Computed values

crystal  symmetry  case  theory  remark  result
gas-phase dissociative ionization e⁻ + Ga(iPr) → Ga⁺ + iPr + 2 e⁻  -  -  B2GP-PLYP-D3(BJ)//ωB97X-D3(BJ)  not checked against measurements  thermochemical threshold energy at 0 K 8.20 eV
single-atom Sn on a free-standing graphene monolayer with a C divacancy  -  at the relaxed adatom position  r2SCAN+rVV10  this method missed its lab check  distance from the sheet's mid-plane 1.99 Å
Ti5Si3  No. 193  chlorine replacing silicon (Cl_Si)  PBEsol + defect scattering theory  not checked against measurements; only the initial slope, as a whole at.% may add far less  residual resistivity in the dilute limit (averaged over directions) 22.0 μΩ cm per at.%
free-standing (011) slab of polar orthorhombic (Pca21) HfO2 with 8 cation layers  -  1 adsorbed H2O per face in a 37 Å² cell, negative face given 1 H⁺ taken from the positive face, polar direction c  one-shot HSE06 on r2SCAN+rVV10 orbitals and geometries  not checked against measurements; rough, as the bare film leaves this phase  energy change from the bare film (per cell, taking up H2O, negative if favorable) -2.358 eV
amorphous In-Ga-Zn oxide (In:Ga:Zn = 2:1:2)  -  O atom (neighbours In at 2.03 Å (which has 4 O), In at 2.12 Å (5 O), In at 2.25 Å (5 O), In at 2.30 Å (6 O); 1.85 Å from the defect) at an O vacancy (charge +2; the missing O was bonded to 2 In and 1 Zn; nearest metals In at 2.3 Å, In at 2.4 Å, Zn at 2.8 Å, In at 2.8 Å and In at 3.1 Å)  r2SCAN ΔSCF  not checked against measurements; a learned potential made the glass; without the cell's charged background, about 0.2 eV higher per unit of positive charge  core-level O 1s binding-energy shift (relative to its element's mean in the defect-free film) 0.66 eV
HfF4(CO)⁻(g) → HfF3(CO)⁻(g) + F(g)  -  -  ωB97M-V//ωB97X-D3(BJ)  not checked against measurements  dissociation energy at 0 K 6.27 eV
loss of one H atom from adsorbed MoO(OH) to the surface, forming MoO2* and H*, on Si-terminated Mo5Si3(110)  -  -  harmonic transition-state theory on rev-vdW-DF2  this method missed its lab check on barriers  log10 of the forward rate constant in s⁻¹ (200 °C) 3.5; log10 of the forward rate constant in s⁻¹ (300 °C) 5.1; log10 of the forward rate constant in s⁻¹ (400 °C) 6.2; log10 of the backward rate constant in s⁻¹ (300 °C, per site at unit coverages) 2.1
quartz (SiO2)  No. 154  zinc replacing silicon (Zn_Si), total magnetization (μB): 2 for q = +2, 1 for q = +1  HSE06  it has rearranged away from the named sites; the same atoms are lower as another defect; the spin is unsure  transition level above valence band (+2/+1) 0.16 eV; transition level below conduction band (+2/+1) 7.66 eV
near-interface oxygen vacancy in a-HfO2/a-In3GaZn2O8  -  2.8 Å into the amorphous In3GaZn2O8 from interface 2, total charge +1, reaction: H in the O vacancy → the vacancy + H on a nearby anion  HSE06  one path at one site in one model; the reactants have a lower arrangement; the products have a lower arrangement; not checked against measurements  reaction energy (final less initial state) 0.19 eV
decomposition of surface-bound Al(CH3)F2 to surface-bound Al(CH3)F and fluorine adatom on Rh(211)  -  -  optB88-vdW//rev-vdW-DF2  this method puts whole depositions too far uphill  reaction energy (each species adsorbed separately) 0.77 eV
a-InGaZnO (In:Ga:Zn = 10:1:1)  -  O atom (bonded to 3 In and 1 Ga at 1.93 to 2.50 Å), defect-free, melt-quenched sample 3  r2SCAN  such values missed their lab check; a learned potential made the glass  quadrupole coupling C_Q of ¹⁷O 3.53 MHz; field-gradient asymmetry η 0.44
MoO(NH2)* dissociation to Mo(NH2)* and O* on the Mo/N termination of β-Mo2N(001)  -  -  RPBE//rev-vdW-DF2  this method puts whole depositions too far uphill  reaction energy (each species adsorbed separately) 1.68 eV
bixbyite In2O3  No. 206  gold replacing indium (Au_In), 1 × 10²⁰ cm⁻³ defects in the +2 charge state on S6 indium sites, excluding phonon scattering by free carriers  r2SCAN + T-matrix and Boltzmann transport  this method missed its lab check on dopants that give free carriers; the defect's scattering is probably a little low  mean phonon-defect scattering rate from the force-constant change alone (0.5 THz) 0.036 ns⁻¹; mean phonon-defect scattering rate from the force-constant change alone (1 THz) 0.48 ns⁻¹; mean phonon-defect scattering rate from the force-constant change alone (1.5 THz) 2.1 ns⁻¹; mean phonon-defect scattering rate from the force-constant change alone (2 THz) 6.1 ns⁻¹; mean phonon-defect scattering rate from the force-constant change alone (3 THz) 28 ns⁻¹; mean phonon-defect scattering rate from the force-constant change alone (4 THz) 50 ns⁻¹
amorphous InGaZnO4 quenched at 3 K/ps  -  O atom (bonded to 1 In, 1 Ga and 2 Zn at 1.89 to 2.23 Å), defect-free, melt-quenched sample 1  HSE06 on r2SCAN geometries  such values missed their lab check; a learned potential made the glass  quadrupole coupling C_Q of ¹⁷O -2.15 MHz
gas-phase dissociative ionization e⁻ + InMe3(NCMe) → InMe3⁺ + MeCN + 2 e⁻  -  NCMe: acetonitrile  B2GP-PLYP-D3(BJ)//ωB97X-D3(BJ)  not checked against measurements  thermochemical threshold energy at 0 K 8.43 eV
gas-phase dissociative ionization e⁻ + GaF3(thf) → GaF2(thf) + F⁺ + 2 e⁻  -  thf: tetrahydrofuran  ωB97M-V//ωB97X-D3(BJ)  not checked against measurements  thermochemical threshold energy at 0 K 22.98 eV